Computed values

Calculations on CaBa (space group #65) with WC (remark: doubtful) yield a direction-averaged resistivity scaling figure of merit (ρ<sub>0λ</sub>) of 21.86 10⁻¹⁶ Ω m². Calculations on VPtGa2 (space group P4/mmm) with GGA-PBEsol yield a direction-averaged resistivity scaling figure of merit (ρ<sub>0λ</sub>) of 10.83 10⁻¹⁶ Ω m², a resistivity–mean free path product in the basal plane of 11.75 10⁻¹⁶ Ω m², a ρ<sub>0λ</sub> along c of 9.367 10⁻¹⁶ Ω m², a Poisson's ratio (Hill) of 0.373, a longitudinal wave speed c<sub>L</sub> in a polycrystal of 4.665 km/s and a transverse wave speed c<sub>T</sub> in a polycrystalline solid of 2.099 km/s. With r²SCAN, we obtain for NbTiP<sub>2</sub> (space group #164) (on the lattice of TiWP2) (remark: doubtful) a direction-averaged resistivity scaling figure of merit (ρ<sub>0λ</sub>) of 12.60 10⁻¹⁶ Ω m². Calculations on Zn<sub>2</sub>PtLa (space group #160) with GGA-PBEsol yield a direction-averaged resistivity scaling figure of merit (ρ<sub>0λ</sub>) of 12.39 10⁻¹⁶ Ω m², a resistivity–mean free path product in the basal plane of 10.13 10⁻¹⁶ Ω m², a ρ<sub>0λ</sub> along c of 22.39 10⁻¹⁶ Ω m², a Poisson's ratio (Hill) of 0.360, a longitudinal wave speed c<sub>L</sub> in a polycrystal of 3.591 km/s and a transverse wave speed c<sub>T</sub> in a polycrystalline solid of 1.678 km/s. With GGA-PBEsol, we obtain for TiScMg (space group #107) a direction-averaged resistivity scaling figure of merit (ρ<sub>0λ</sub>) of 21.27 10⁻¹⁶ Ω m², a resistivity–mean free path product in the basal plane of 17.53 10⁻¹⁶ Ω m², a ρ<sub>0λ</sub> along c of 37.16 10⁻¹⁶ Ω m², a Poisson's ratio (Hill) of 0.245, a longitudinal wave speed c<sub>L</sub> in a polycrystal of 6.019 km/s and a transverse wave speed c<sub>T</sub> in a polycrystalline solid of 3.496 km/s. With GGA-PBEsol, we obtain for Ti<sub>2</sub>CAs (space group #160) a direction-averaged resistivity scaling figure of merit (ρ<sub>0λ</sub>) of 10.17 10⁻¹⁶ Ω m², a resistivity–mean free path product in the basal plane of 11.13 10⁻¹⁶ Ω m², an energy difference ΔE with respect to the P63/mmc phase of 51.08 meV per atom, a Poisson's ratio (Hill) of 0.307, a longitudinal wave speed c<sub>L</sub> in a polycrystal of 6.925 km/s and a transverse wave speed c<sub>T</sub> in a polycrystalline solid of 3.657 km/s. Calculations on GaZr<sub>2</sub>P (space group #166) with GGA-PBEsol yield a direction-averaged resistivity scaling figure of merit (ρ<sub>0λ</sub>) of 43.99 10⁻¹⁶ Ω m², a resistivity–mean free path product in the basal plane of 41.12 10⁻¹⁶ Ω m², a ρ<sub>0λ</sub> along c of 51.13 10⁻¹⁶ Ω m², a Poisson's ratio (Hill) of 0.350, a longitudinal wave speed c<sub>L</sub> in a polycrystal of 5.357 km/s and a transverse wave speed c<sub>T</sub> in a polycrystalline solid of 2.573 km/s. With GGA-PBEsol, we obtain for CuCdY<sub>2</sub> (space group #123) a direction-averaged resistivity scaling figure of merit (ρ<sub>0λ</sub>) of 16.32 10⁻¹⁶ Ω m², a resistivity–mean free path product in the basal plane of 18.95 10⁻¹⁶ Ω m², a ρ<sub>0λ</sub> along c of 12.78 10⁻¹⁶ Ω m², a Poisson's ratio (Hill) of 0.304, a longitudinal wave speed c<sub>L</sub> in a polycrystal of 4.160 km/s and a transverse wave speed c<sub>T</sub> in a polycrystalline solid of 2.208 km/s. Calculations on SnLu<sub>2</sub>Se (space group #166) with GGA-PBEsol yield a direction-averaged resistivity scaling figure of merit (ρ<sub>0λ</sub>) of 26.18 10⁻¹⁶ Ω m², a resistivity–mean free path product in the basal plane of 22.66 10⁻¹⁶ Ω m², a ρ<sub>0λ</sub> along c of 37.96 10⁻¹⁶ Ω m², a Poisson's ratio (Hill) of 0.336, a longitudinal wave speed c<sub>L</sub> in a polycrystal of 3.267 km/s and a transverse wave speed c<sub>T</sub> in a polycrystalline solid of 1.625 km/s. With GGA-PBEsol, we obtain for YInCu (space group I4mm) a direction-averaged resistivity scaling figure of merit (ρ<sub>0λ</sub>) of 11.46 10⁻¹⁶ Ω m², a resistivity–mean free path product in the basal plane of 10.27 10⁻¹⁶ Ω m², a ρ<sub>0λ</sub> along c of 14.90 10⁻¹⁶ Ω m², a Poisson's ratio (Hill) of 0.289, a longitudinal wave speed c<sub>L</sub> in a polycrystal of 4.117 km/s and a transverse wave speed c<sub>T</sub> in a polycrystalline solid of 2.244 km/s. Calculations on TiTaZnC (space group R3m) with GGA-PBEsol yield a direction-averaged resistivity scaling figure of merit (ρ<sub>0λ</sub>) of 11.27 10⁻¹⁶ Ω m², a resistivity–mean free path product in the basal plane of 11.11 10⁻¹⁶ Ω m², a ρ<sub>0λ</sub> along c of 11.61 10⁻¹⁶ Ω m², a Poisson's ratio (Hill) of 0.268, a longitudinal wave speed c<sub>L</sub> in a polycrystal of 5.476 km/s and a transverse wave speed c<sub>T</sub> in a polycrystalline solid of 3.083 km/s. Calculations on YZrIn (space group I4mm) with GGA-PBEsol yield a direction-averaged resistivity scaling figure of merit (ρ<sub>0λ</sub>) of 15.43 10⁻¹⁶ Ω m², a resistivity–mean free path product in the basal plane of 12.82 10⁻¹⁶ Ω m², a ρ<sub>0λ</sub> along c of 26.01 10⁻¹⁶ Ω m², a Poisson's ratio (Hill) of 0.297, a longitudinal wave speed c<sub>L</sub> in a polycrystal of 4.299 km/s and a transverse wave speed c<sub>T</sub> in a polycrystalline solid of 2.311 km/s. Calculations on GaPd<sub>2</sub>La (space group #166) with GGA-PBEsol yield a direction-averaged resistivity scaling figure of merit (ρ<sub>0λ</sub>) of 12.11 10⁻¹⁶ Ω m², a resistivity–mean free path product in the basal plane of 9.818 10⁻¹⁶ Ω m², a ρ<sub>0λ</sub> along c of 22.65 10⁻¹⁶ Ω m², a Poisson's ratio (Hill) of 0.350, a longitudinal wave speed c<sub>L</sub> in a polycrystal of 3.960 km/s and a transverse wave speed c<sub>T</sub> in a polycrystalline solid of 1.905 km/s. Calculations on Cu<sub>4</sub>IrNb (space group #216) with r²SCAN yield a direction-averaged resistivity scaling figure of merit (ρ<sub>0λ</sub>) of 51.14 10⁻¹⁶ Ω m². With GGA-PBEsol, we obtain for MoWTiTa (space group #99) a direction-averaged resistivity scaling figure of merit (ρ<sub>0λ</sub>) of 5.008 10⁻¹⁶ Ω m², a resistivity–mean free path product in the basal plane of 4.989 10⁻¹⁶ Ω m², a ρ<sub>0λ</sub> along c of 5.047 10⁻¹⁶ Ω m², a Poisson's ratio (Hill) of 0.400, a longitudinal wave speed c<sub>L</sub> in a polycrystal of 4.625 km/s and a transverse wave speed c<sub>T</sub> in a polycrystalline solid of 1.891 km/s. With GGA-PBEsol, we obtain for SnAuBa (space group #187) (remark: doubtful: it relaxed to a cell whose proportions differ from the given one's by over 8%) a direction-averaged resistivity scaling figure of merit (ρ<sub>0λ</sub>) of 23.50 10⁻¹⁶ Ω m², a resistivity–mean free path product in the basal plane of 35.03 10⁻¹⁶ Ω m², a ρ<sub>0λ</sub> along c of 14.17 10⁻¹⁶ Ω m², a Poisson's ratio (Hill) of 0.302, a longitudinal wave speed c<sub>L</sub> in a polycrystal of 2.808 km/s and a transverse wave speed c<sub>T</sub> in a polycrystalline solid of 1.497 km/s. Calculations on SnAu<sub>2</sub>Mg (space group #225) with GGA-PBEsol yield a direction-averaged resistivity scaling figure of merit (ρ<sub>0λ</sub>) of 11.70 10⁻¹⁶ Ω m². Calculations on Pd<sub>2</sub>PtHf (space group #123) with GGA-PBEsol yield a direction-averaged resistivity scaling figure of merit (ρ<sub>0λ</sub>) of 58.42 10⁻¹⁶ Ω m², a resistivity–mean free path product in the basal plane of 58.26 10⁻¹⁶ Ω m², a ρ<sub>0λ</sub> along c of 58.73 10⁻¹⁶ Ω m², a Poisson's ratio (Hill) of 0.298, a longitudinal wave speed c<sub>L</sub> in a polycrystal of 4.802 km/s and a transverse wave speed c<sub>T</sub> in a polycrystalline solid of 2.577 km/s. Calculations on SnTi<sub>2</sub>N (space group #160) with GGA-PBEsol yield a direction-averaged resistivity scaling figure of merit (ρ<sub>0λ</sub>) of 11.82 10⁻¹⁶ Ω m², a resistivity–mean free path product in the basal plane of 9.080 10⁻¹⁶ Ω m², a Poisson's ratio (Hill) of 0.274, a longitudinal wave speed c<sub>L</sub> in a polycrystal of 6.355 km/s, a transverse wave speed c<sub>T</sub> in a polycrystalline solid of 3.544 km/s and a Θ<sub>D</sub> (elastic) of 487.6 K. With GGA-PBEsol, we obtain for Lu2InS (space group R-3m) a direction-averaged resistivity scaling figure of merit (ρ<sub>0λ</sub>) of 17.66 10⁻¹⁶ Ω m², a resistivity–mean free path product in the basal plane of 15.87 10⁻¹⁶ Ω m², a ρ<sub>0λ</sub> along c of 22.80 10⁻¹⁶ Ω m², a Poisson's ratio (Hill) of 0.278, a longitudinal wave speed c<sub>L</sub> in a polycrystal of 3.841 km/s and a transverse wave speed c<sub>T</sub> in a polycrystalline solid of 2.128 km/s. Calculations on CdNiNb (space group #216) with GGA-PBEsol yield a direction-averaged resistivity scaling figure of merit (ρ<sub>0λ</sub>) of 8.668 10⁻¹⁶ Ω m². Calculations on GaCuAuLa (space group #160) with GGA-PBEsol yield a direction-averaged resistivity scaling figure of merit (ρ<sub>0λ</sub>) of 13.28 10⁻¹⁶ Ω m², a resistivity–mean free path product in the basal plane of 10.67 10⁻¹⁶ Ω m², a ρ<sub>0λ</sub> along c of 26.00 10⁻¹⁶ Ω m², a Poisson's ratio (Hill) of 0.361, a longitudinal wave speed c<sub>L</sub> in a polycrystal of 3.581 km/s and a transverse wave speed c<sub>T</sub> in a polycrystalline solid of 1.671 km/s. With GGA-PBEsol, we obtain for ScCd2 (space group P6/mmm) a direction-averaged resistivity scaling figure of merit (ρ<sub>0λ</sub>) of 10.24 10⁻¹⁶ Ω m², a resistivity–mean free path product in the basal plane of 13.87 10⁻¹⁶ Ω m², a ρ<sub>0λ</sub> along c of 6.718 10⁻¹⁶ Ω m², a Poisson's ratio (Hill) of 0.274, a longitudinal wave speed c<sub>L</sub> in a polycrystal of 4.176 km/s and a transverse wave speed c<sub>T</sub> in a polycrystalline solid of 2.332 km/s. Calculations on CdPtSc (space group #107) with GGA-PBEsol yield a direction-averaged resistivity scaling figure of merit (ρ<sub>0λ</sub>) of 19.56 10⁻¹⁶ Ω m², a resistivity–mean free path product in the basal plane of 15.52 10⁻¹⁶ Ω m², a ρ<sub>0λ</sub> along c of 40.85 10⁻¹⁶ Ω m² and a Poisson's ratio (Hill) of 0.326. With GGA-PBEsol, we obtain for ZnPdRhHf (space group #119) a direction-averaged resistivity scaling figure of merit (ρ<sub>0λ</sub>) of 13.89 10⁻¹⁶ Ω m², a resistivity–mean free path product in the basal plane of 41.11 10⁻¹⁶ Ω m², a ρ<sub>0λ</sub> along c of 5.977 10⁻¹⁶ Ω m², a Poisson's ratio (Hill) of 0.340, a longitudinal wave speed c<sub>L</sub> in a polycrystal of 4.733 km/s and a transverse wave speed c<sub>T</sub> in a polycrystalline solid of 2.331 km/s. With GGA-PBEsol, we obtain for MgSr<sub>2</sub>Ba (space group #225) a direction-averaged resistivity scaling figure of merit (ρ<sub>0λ</sub>) of 36.31 10⁻¹⁶ Ω m², a Poisson's ratio (Hill) of 0.224, a longitudinal wave speed c<sub>L</sub> in a polycrystal of 2.866 km/s, a transverse wave speed c<sub>T</sub> in a polycrystalline solid of 1.710 km/s and a Θ<sub>D</sub> (elastic) of 161.6 K. With GGA-PBEsol, we obtain for Al<sub>2</sub>AuZr (space group #123) a direction-averaged resistivity scaling figure of merit (ρ<sub>0λ</sub>) of 12.81 10⁻¹⁶ Ω m², a resistivity–mean free path product in the basal plane of 13.96 10⁻¹⁶ Ω m², a ρ<sub>0λ</sub> along c of 11.00 10⁻¹⁶ Ω m², a Poisson's ratio (Hill) of 0.275, a longitudinal wave speed c<sub>L</sub> in a polycrystal of 5.152 km/s and a transverse wave speed c<sub>T</sub> in a polycrystalline solid of 2.869 km/s. With GGA-PBEsol, we obtain for TiZr<sub>2</sub>Zn (space group #123) (remark: doubtful: it relaxed to a cell whose proportions differ from the given one's by over 8%) a direction-averaged resistivity scaling figure of merit (ρ<sub>0λ</sub>) of 10.76 10⁻¹⁶ Ω m², a resistivity–mean free path product in the basal plane of 8.911 10⁻¹⁶ Ω m², a ρ<sub>0λ</sub> along c of 18.38 10⁻¹⁶ Ω m², a Poisson's ratio (Hill) of 0.347, a longitudinal wave speed c<sub>L</sub> in a polycrystal of 4.901 km/s and a transverse wave speed c<sub>T</sub> in a polycrystalline solid of 2.372 km/s. With GGA-PBEsol, we obtain for TiNbMoGa (space group P4mm) a direction-averaged resistivity scaling figure of merit (ρ<sub>0λ</sub>) of 22.34 10⁻¹⁶ Ω m², a resistivity–mean free path product in the basal plane of 23.39 10⁻¹⁶ Ω m², a ρ<sub>0λ</sub> along c of 20.50 10⁻¹⁶ Ω m², a Poisson's ratio (Hill) of 0.303, a longitudinal wave speed c<sub>L</sub> in a polycrystal of 5.898 km/s and a transverse wave speed c<sub>T</sub> in a polycrystalline solid of 3.135 km/s. With GGA-PBEsol, we obtain for AlCuNi<sub>2</sub> (space group #119) a direction-averaged resistivity scaling figure of merit (ρ<sub>0λ</sub>) of 8.819 10⁻¹⁶ Ω m², a resistivity–mean free path product in the basal plane of 11.85 10⁻¹⁶ Ω m², a ρ<sub>0λ</sub> along c of 5.836 10⁻¹⁶ Ω m², a Poisson's ratio (Hill) of 0.327, a longitudinal wave speed c<sub>L</sub> in a polycrystal of 6.067 km/s and a transverse wave speed c<sub>T</sub> in a polycrystalline solid of 3.077 km/s. Calculations on LaTaAs2 (space group R-3m) with GGA-PBEsol yield a direction-averaged resistivity scaling figure of merit (ρ<sub>0λ</sub>) of 22.70 10⁻¹⁶ Ω m², a resistivity–mean free path product in the basal plane of 20.19 10⁻¹⁶ Ω m², a ρ<sub>0λ</sub> along c of 30.22 10⁻¹⁶ Ω m², a Poisson's ratio (Hill) of 0.291, a longitudinal wave speed c<sub>L</sub> in a polycrystal of 4.569 km/s and a transverse wave speed c<sub>T</sub> in a polycrystalline solid of 2.480 km/s. Calculations on CuIr (space group #141) with GGA-PBEsol yield a direction-averaged resistivity scaling figure of merit (ρ<sub>0λ</sub>) of 8.604 10⁻¹⁶ Ω m², a resistivity–mean free path product in the basal plane of 8.159 10⁻¹⁶ Ω m², a ρ<sub>0λ</sub> along c of 9.654 10⁻¹⁶ Ω m², a Poisson's ratio (Hill) of 0.344, a longitudinal wave speed c<sub>L</sub> in a polycrystal of 4.891 km/s and a transverse wave speed c<sub>T</sub> in a polycrystalline solid of 2.386 km/s.